Calculated properties

PBEsol run on As3Sb (space group Pm), at 0.5 GPa finished: theoretical energy band gap = 0.00 eV
r2SCAN run on Ga2 S1 Se3 Tl2, 2D sheet finished: theoretical energy band gap = 1.29 eV
PBEsol run on Al8C3Sn3 (space group C2/m), at 7.5 GPa finished: theoretical energy band gap = 0.00 eV
PBE run on monoclinic K2 Mn2 O3 (space group P21/c, no. 14), (100) in-plane biaxial strain of -0.75% finished: theoretical energy band gap = 0.00 eV
LDA run on orthorhombic Sb2 Se3 (space group Pnma, no. 62), (100) in-plane biaxial strain of +1% finished: theoretical energy band gap = 0.71 eV; vs experimental value: unstrained Sb2 Se3 (orthorhombic, Pnma): band gap 1.2 eV
r2SCAN run on orthorhombic C4 Co1 Sc3 (space group Immm, no. 71), uniaxial strain ε = -2% along [100] finished: theoretical energy band gap = 0.00 eV; vs experimental value: unstrained C4 Co1 Sc3 (Immm): band gap 0 eV (a metal, no gap)
GW (G0W0 from LDA) run on cubic SrZrO3 (space group Pm-3m, no. 221) finished: theoretical energy band gap = 5.14 eV
PBEsol run on tetragonal Cl12 Cs4 Li1 Na1 Sb2 (space group I4/mmm, no. 139), -3% strain along the [001] axis, no transverse cell relaxation finished: theoretical energy band gap = 1.06 eV
GFN1-xTB (tight binding) run on GeSi5N8 (space group I-4) finished: theoretical energy band gap = 3.72 eV
r2SCAN run on CSi5 (space group Amm2) finished: theoretical energy band gap = 0.00 eV
HSE06@PBE run on orthorhombic ZnSiN2 (space group Pna21) finished: theoretical energy band gap = 4.67 eV
mBJ run on monoclinic Ge1 La2 O7 Si1 (space group Cm, no. 8) finished: theoretical energy band gap = 5.03 eV